Q: What does r2SCAN+rVV10 shifted to the HSE06 gap give for orthorhombic ScNa2Br5 in Cmcm, orthorhombic?
A: The direct optical absorption onset E_onset at 1 μm⁻¹ is 4.36 eV, the theoretical optical absorption onset relative to Eg is 0.22 eV, the direct optical absorption onset E_onset at 10 μm⁻¹ is 4.68 eV, the direct absorption coefficient at 589 nm is 0.00 per μm and the η_max of an ideal 0.5 μm thick solar cell (direct transitions only) is 0.0 %.

Task: estimate the DFT (r2SCAN) result for rhombohedral V3Nb2Si in R-3m, rhombohedral.
Answer: enthalpy of formation -0.35 eV atom⁻¹

Task: estimate the DFT (r2SCAN) result for Cs2Sr2BiSb in P4mm.
Answer: r2SCAN band gap before spin-orbit correction 1.53 eV

Q: What does r2SCAN+rVV10 give for tetragonal CuCs2BrCl6 in I4/mmm, tetragonal?
A: The enthalpy of formation is -1.30 eV atom⁻¹.

Q: What does DFT (r2SCAN) give for monoclinic BaLiCsP2O7 in P21/c, monoclinic?
A: The abs(CQ) for Li is 0.063 MHz, the highest pure quadrupole resonance frequency of lithium is 0.034 MHz, the electric field gradient Vzz at Ba is 9.05 ×10²¹ V/m², the barium electric field gradient (EFG) asymmetry parameter is 0.41, the abs(CQ) for Ba is 51.6 MHz and the highest pure quadrupole resonance frequency of barium is 26.5 MHz.

Task: estimate the DFT (r2SCAN) result for CaBe2Ge2-type Ir2GdSi2.
Answer: first-neighbor distance r(Ir–Si) 2.38 Å and first-neighbor distance r(Gd–Ir) 3.14 Å

Q: What does r2SCAN+rVV10 give for rhombohedral ErKTe2 in R-3m, rhombohedral?
A: The effective hole mass parallel to the ab plane is 0.36 mₑ and the effective mass of holes in the c direction is 2.3 mₑ.

Q: What does r2SCAN+rVV10 give for Ba(PF6)2 in P1?
A: The elastic tensor component C45 is -0.3 GPa, the elastic tensor component C46 is -1.0 GPa and the elastic tensor component C56 is 0.9 GPa.

Q: What does DFT (r2SCAN) give for monoclinic Sn7Ga4Ba3 in C2/m, monoclinic?
A: The theoretical Eg^SOC is 0.00 eV.

Q: What does r2SCAN+rVV10 shifted to the HSE06 gap give for Cs3Tl2Cl9 in R-3c?
A: The direct optical absorption onset E_onset at 1 μm⁻¹ is 3.54 eV, the theoretical optical absorption onset relative to Eg is 0.16 eV, the direct optical absorption onset E_onset at 10 μm⁻¹ is 3.72 eV, the direct absorption coefficient at 589 nm is 0.00 per μm and the η_max of an ideal 0.5 μm thick solar cell (direct transitions only) is 1.1 %.

Q: What does DFT (r2SCAN) give for monoclinic Au2Cs4O in C2/m, monoclinic?
A: The atomic volume is 38.2 Å^3/atom.

Q: What does DFT (r2SCAN) give for orthorhombic Pt5RhTi2 in Pbam, orthorhombic?
A: The enthalpy of formation is -0.92 eV atom⁻¹.

Task: estimate the r2SCAN+rVV10 shifted to the HSE06 gap result for monoclinic KSbSeS in C2, monoclinic.
Answer: refractive index nb at 589 nm 2.49, RI at 589 nm (almost normal to the bc plane) 2.79 and refractive index at 8° from [001] at a wavelength of 589 nm 3.35

Task: estimate the DFT (r2SCAN) result for tetragonal ScGeSbO6 in P42nm, tetragonal.
Answer: elastic tensor component C11 285 GPa, elastic tensor component C12 177 GPa, elastic tensor component C13 144 GPa, elastic tensor component C33 462 GPa, elastic tensor component C44 112 GPa and elastic tensor component C66 217 GPa

Q: What does DFT (r2SCAN) give for orthorhombic Ga4Pt5Sr2 in Fmmm, orthorhombic?
A: The G is 51.8 GPa, the tensile modulus is 134 GPa, the Poisson coefficient is 0.30, the theoretical density is 11 g/cm³, the incompressibility K is 108 GPa and the elastic anisotropy index Aᵁ is 0.28.

Q: What does r2SCAN+rVV10 give for monoclinic C12H10N4O6 in C2/c, monoclinic?
A: The CBM effective mass is 6.20 mₑ.

Q: What does r2SCAN + SOC give for NaBeH3 in P21/c?
A: The valence-band spin splitting is 0.00 meV, the linear-in-k valence-band spin-splitting parameter is 0.00 eV Å, the CB spin splitting is 0.00 meV and the CB spin-splitting coefficient α is 0.00 eV Å.

Q: What does DFT (r2SCAN) give for Au4In3Ga4 in Immm?
A: The R at λ = 450 nm is 76 %, the R at λ = 550 nm is 78 %, the R at λ = 633 nm is 79 % and the R at λ = 650 nm is 79 %.

Task: estimate the DFT (r2SCAN) result for monoclinic La4CNCl2 in P2/m, monoclinic.
Answer: absorption cross section per unit volume of a small sphere in water from 400 to 700 nm 20 μm²/μm³ and absorption cross section per unit volume of a small sphere in water from 700 to 1350 nm 14 μm²/μm³

Q: What does r2SCAN+U give for MnZrTaO6 in P42nm?
A: The energy above hull (E_hull) is 46 meV atom⁻¹, the theoretical density is 6.63 g/cm³ and the DFT+SOC formation energy is -3.042 eV atom⁻¹.

Task: estimate the DFT (r2SCAN) result for monoclinic PdSb (palladium monoantimonide) in P21/m, monoclinic.
Answer: lightness (L*) 86, redness (a*) -1, CIELAB yellow-blue coordinate b* 5 and CIELAB chroma C* 5

Task: estimate the DFT (r2SCAN) result for orthorhombic Mo5Hf in Cmmm, orthorhombic.
Answer: unscreened Drude plasma energy 7.08 eV, lowest unscreened intraband plasma energy over electric-field directions 6.92 eV, lowest volume plasmon energy Ep 11.07 eV, plasmonic quality factor −ε1/ε2 at 633 nm 0.06, solar absorptance αs (opaque) 33 % and visible light transmittance of a 10 nm film 15 %

Q: What does r2SCAN+U shifted to the HSE06 gap give for orthorhombic FeBiSr2O5 in Cmc21, orthorhombic?
A: The long-wavelength index of refraction is 2.07, the high-frequency dielectric constant is 4.27, the n at 589 nm is 2.14, the long-wavelength birefringence is 0.081, the refractive-index anisotropy at 589 nm is 0.094 and the Abbe no. is 19.

Task: estimate the DFT (r2SCAN) result for Zr13Co2 in P-1.
Answer: elastic tensor component C44 26.3 GPa, elastic tensor component C55 31.8 GPa, elastic tensor component C66 23.9 GPa, elastic tensor component C14 -0.5 GPa, elastic tensor component C15 -10.5 GPa and elastic tensor component C16 -0.2 GPa